Simulation summary

With DFT-r2SCAN, we obtain for triclinic Ba4Pt3O9 in #1 a hole mass (along a) of 2.2 m_e and a hole mass (at 2° from [011]) of 28 m_e.
With r²SCAN+rVV10, we obtain for tetragonal Rb2AgBrCl6 in #139 a hole mass (in the ab plane) of 0.12 m_e and a hole mass (along c) of 0.62 m_e.
Calculations on C17H8Fe2O5 in P-1 with r²SCAN+rVV10 yield a hole mass (along [1−10]) of 6.5 m_e and a hole mass (at 3° from [110]) of 22 m_e.
Calculations on rhombohedral ThMgAsN in #166 with DFT-r2SCAN yield a hole mass (in the ab plane) of 1.2 m_e and a hole mass (along c) of 2.4 m_e.
With r²SCAN+rVV10, we obtain for monoclinic Rb3YSc2Se6 in #12 a hole mass (along a) of 0.47 m_e, a hole mass (along b) of 0.48 m_e and a hole mass (normal to the ab plane) of 4.0 m_e.
Calculations on orthorhombic GdTa3O9 in #62 with DFT-r2SCAN yield a hole mass (along c) of 2.1 m_e, a hole mass (along b) of 2.6 m_e and a hole mass (along a) of 2.7 m_e.
Calculations on C14H18Cl2N2O2Ti in Cc with r²SCAN+rVV10 yield a hole mass (at 5° from a) of 4.7 m_e, a hole mass (along b) of 22 m_e and a hole mass (at 5° from the normal to the ab plane) of 34 m_e.
Calculations on rhombohedral PbCeBr6 in #148 with r²SCAN+rVV10 yield a hole mass (in the ab plane) of 3.0 m_e and a hole mass (along c) of 2.2 m_e.
Calculations on monoclinic Mo4O4(PO4)5 in #9 with r²SCAN+U yield a hole mass (along a) of 4.8 m_e and a hole mass (along b) of 20 m_e.
Calculations on triclinic Rb4PtSi2O7 in #2 with DFT-r2SCAN yield a hole mass (at 2° from [111]) of 4.5 m_e.
Calculations on trigonal SrTiIrO6 in #149 with DFT-r2SCAN yield a hole mass (in the ab plane) of 13 m_e and a hole mass (along c) of 11 m_e.
Calculations on CrV3Sb2(PO4)6 in P1 with r²SCAN+U yield a hole mass (at 5° from [1−11]) of 6.4 m_e and a hole mass (at 5° from [11−1]) of 27 m_e.
Calculations on KMnScF6 in P-31c with r²SCAN+U yield a hole mass (in the ab plane) of 26 m_e.
Calculations on monoclinic Mg5ZnO6 in #12 with DFT-r2SCAN yield a hole mass (at 32° from the normal to the ab plane) of 0.77 m_e, a hole mass (along b) of 1.7 m_e and a hole mass (at 32° from a) of 7.9 m_e.
Calculations on C2H6NiO6 in P21/c with r²SCAN+U+rVV10 yield a hole mass (along b) of 20 m_e and a hole mass (at 11° from c) of 27 m_e.
With r²SCAN+rVV10, we obtain for triclinic C14H15NO2 in #2 a hole mass (at 14° from [101]) of 5.2 m_e, a hole mass (at 19° from [01−1]) of 14 m_e and a hole mass (at 27° from [10−1]) of 18 m_e.
Calculations on monoclinic C13H15BrF4N2 in #9 with r²SCAN+rVV10 yield a hole mass (along a) of 15 m_e, a hole mass (along b) of 21 m_e and a hole mass (normal to the ab plane) of 36 m_e.
With r²SCAN+rVV10, we obtain for triclinic C14H13CuN5O2 in #2 a hole mass (at 3° from a) of 2.6 m_e and a hole mass (at 3° from the normal to the ab plane) of 15 m_e.
With DFT-r2SCAN, we obtain for orthorhombic GaTaO4 (gallium tantalate) in #30 a hole mass (along c) of 0.98 m_e, a hole mass (along a) of 5.7 m_e and a hole mass (along b) of 9.9 m_e.
Calculations on orthorhombic Na3Ba2SrAs2P in #38 with r²SCAN+rVV10 yield a hole mass (along a) of 0.18 m_e, a hole mass (along c) of 1.0 m_e and a hole mass (along b) of 1.5 m_e.
Calculations on orthorhombic RbSrAlF6 in #74 with DFT-r2SCAN yield a hole mass (along b) of 4.1 m_e.
With r²SCAN+U+rVV10, we obtain for monoclinic HgMn5Cl12 in #12 a hole mass (along a) of 2.2 m_e and a hole mass (along b) of 2.2 m_e.
With DFT-r2SCAN, we obtain for monoclinic KGdGe2O6 in #15 a hole mass (at 10° from a) of 3.4 m_e, a hole mass (along b) of 4.1 m_e and a hole mass (at 10° from the normal to the ab plane) of 20 m_e.
Calculations on C32H22As2N4O2 in P-1 with r²SCAN+rVV10 yield a hole mass (at 3° from b) of 8.0 m_e and a hole mass (at 18° from c) of 31 m_e.